Calculated properties

gaseous dicobalt octacarbonyl (Co2(CO)8), Co atom (bonded to 5 C and Co; one of 2 alike), isolated molecular species by PBEsol ΔSCF on r2SCAN+rVV10 geometries (remark: less sure for a transition metal in a compound) → core-level Co 2p3/2 binding-energy shift (relative to Co bonded to 7 C in gaseous CoCp(CO)2) 0.83 eV
a-InGaZnO (In:Ga:Zn = 1:3:2) with one O atom replaced by F, at an O site with original bond lengths of 1.82 and 1.83 Å (Ga–O) and 1.99 Å (Zn–O), E_F at the CBM, relative to ½F2 and ½O2 by HSE06 hybrid DFT (remark: a learned potential made the glass; not checked against measurements; one site in one model; the ion has left its site, so it's more like an interstitial near a neutral vacancy) → E_form, charge state -1 0.54 eV
baddeleyite-type HfO2, point defect Ta_i, N↑ − N↓ equivalent to 0 μB at q = +3 and 1 μB at q = +2 by r2SCAN meta-GGA (remark: the spin is unsure) → generalised configuration coordinate offset ΔQ between the +3 and +2 charge states 2.68 amu^½ Å, largest single-atom relaxation between charge states +3 and +2 0.16 Å
Si-site B at the (011) twin boundary in the C54 phase of TiSi2, 1 solute atom per 1.13 nm², axes chosen with a < b < c by r2SCAN meta-GGA (remark: not checked against measurements; the fracture surfaces are metastable) → Rice-Wang change in work of separation per solute atom, solute at its most stable site on either fracture surface (negative if embrittling) -1.21 eV, ΔW_sep per unit area with the solute on its preferred fracture surface, at the most stable site -0.17 J/m2, ΔE_seg,surf vs substitutional site in bulk TiSi2, most stable site on either fracture surface, negative if bound -1.79 eV
an O vacancy with added F near the interface of amorphous SiO2 on amorphous InGaZnO4, 0.8 Å into the amorphous InGaZnO4 from interface 1 by r2SCAN meta-GGA (remark: one site in one model; a lower structure may be missing; not checked against measurements) → E_b(F) at E_F = E_V of a-InGaZnO4 (vs. free F atom, E_b > 0 means bound) 4.31 eV, binding energy of F relative to a free F atom (positive if bound), Fermi level at midgap of amorphous InGaZnO4 5.07 eV, energy released on binding a free F atom, with the Fermi level at the conduction-band minimum of amorphous InGaZnO4 5.82 eV
amorphous In-Zn-O with In:Zn = 1:1, In atom (bonded to 5 O; 2.83 Å from the defect) at an O vacancy (charge 0; the missing O was bonded to 3 In and 1 Zn; nearest metals In at 2.0 Å, In at 2.4 Å, Zn at 2.6 Å, In at 2.8 Å and Zn at 3.4 Å) by HSE06 on r2SCAN geometries (remark: such values missed their lab check, which had only other elements; a learned potential made the glass; the sign means little, as η is near 1) → ¹¹⁵In C_Q -367 MHz
hydroxylated β-Ga2O3(010) surface (5.8 terminal OH nm⁻², 5.8 bridging OH nm⁻²), reaction O-ZnEt* + H2O → O-Zn(OH)* + C2H6 (co-reactant's ligand exchange; following O-H* + ZnEt2 → O-ZnEt* + C2H6; the grafted Zn is bonded to one O and two OH of the surface), 1.37 nm² surface cell by RPBE//r2SCAN+rVV10 (remark: not checked against measurements) → precursor-state adsorption energy before reaction (negative = bound) -0.09 eV, E(separated products) − E(separated reactants) -0.95 eV, ΔE_rxn from the separated reactants to the separated products, at the most favourable site found -1.10 eV, energy of the adsorbed products relative to the separated reactants, before desorption -0.65 eV, energy needed to release the adsorbed product into the gas phase -0.30 eV
gaseous Zr(NH2)3(NMe2)⁺, doublet, cation of: triamido(dimethylamido)zirconium by ωB97X-D3(BJ) → zero-point vibrational energy 4.210 eV
bare Cu(111), one impact of a neutral 5 eV H atom, incident along the normal, on a line that passes 0.71 Å from Cu at the top and 1.90 Å from Cu at the top, slab at 0 K, depths below the host's highest atom, negative above it by r2SCAN molecular dynamics (remark: the total energy wasn't well conserved; one trajectory, not a mean; leaves out the loss to the electrons, which may be larger) → kinetic energy of the impinging particle at a simulation time of 0.3 fs 5.09 eV, kinetic energy of the impinging particle at a simulation time of 2.2 fs 6.06 eV, kinetic energy of the impinging particle at a simulation time of 4 fs 7.11 eV, kinetic energy of the impinging particle at a simulation time of 5.8 fs 5.27 eV, kinetic energy of the impinging particle at a simulation time of 6.7 fs 3.32 eV, kinetic energy of the impinging particle at a simulation time of 8 fs 5.90 eV
pristine TiN (100) facet, O atom (bonded to H and C; donating an H bond to N) of intact adsorbed EtCOOH, θ = 0.86 nm⁻² by r2SCAN+rVV10 (remark: at best metastable, as a reacted form is lower) → O-H bond distance 1.05 Å, O-C bond distance 1.31 Å, d(H···N) of the donated H-bond 1.57 Å, height h above the top non-H atom of the adsorbate-free slab 2.6 Å
hexagonal SiC [P6_3mc, hexagonal], cleavage along the (0001) plane, polytype: 4H, atomic plane spacing at cut: 1.89 Å, terminations: Si on one face, C on the other by r2SCAN meta-GGA → dangling-bond density of the as-cut surface 12.2 per nm², longitudinal elastic constant normal to the plane 578 GPa
aqueous conversion of [Pb(OH)(H2O)4]⁺ (roughly square pyramidal, singlet) to [Pb(OH)(H2O)3]⁺ (seesaw, singlet), stoichiometry completed with H₂O(l) by r2SCAN-D4/SMD//B3LYP-D4 with no outer waters (remark: not checked against measurements) → Gibbs energy change under standard-state conditions at 25 °C -7.4 kJ mol⁻¹
amorphous-state AlOF, reaction AlCl3* → Al vacancy + AlCl3(g) at a top Al atom (originally bonded to 4 F and 2 O), on a reconstructed surface, cell area 1.39 nm² by rev-vdW-DF2//r2SCAN+rVV10 (remark: not checked against measurements; a state may be metastable; one site of one small amorphous model) → desorption energy (E_des) of the etch product 3.89 eV
gas-phase dissociative ionization e⁻ + Ga(EtCp)Me2 → Ga(EtCp)Me⁺ + CH3 + 2 e⁻ by B2GP-PLYP-D3(BJ)//ωB97X-D3(BJ) (remark: not checked against measurements) → reaction threshold energy from thermochemistry at 0 K 8.29 eV
first transition state in the aqueous cleavage of the Si-Si bond of SiF-Si at a corner of a ten-atom cage cut from silicon and capped with H, as on a (111) face (a cluster model of silicon) by HF, 3 further explicit waters, etchant at 1 mol/L, associative path; at this point: Si-F forms and 2 H transfers by ωB97M-V/SMD//B3LYP-D4 → Si(central)–Si(leaving) Wiberg index 0.94, IAO partial charge of the central Si 0.78 e, q_IAO(leaving Si) 0.18 e, WBI(Si–F, forming) 0.28
2H-MoS2 (P63/mmc) with Re on 12.5% of the Mo sites (2.3×10²¹ cm⁻³), bulk layered crystal, periodic array of neutral dopants, at the undoped r2SCAN+rVV10 lattice, no spin-orbit coupling by TASK on r2SCAN+rVV10 geometries (remark: the same calculation in HSE06 missed its lab check; the sampled k-points may miss some valleys) → conductivity effective mass of the undoped host with an equal electron concentration in jellium 0.848 m₀, bare free-carrier plasmon energy of the impurity-free host with the same number of added electrons in jellium 1.94 eV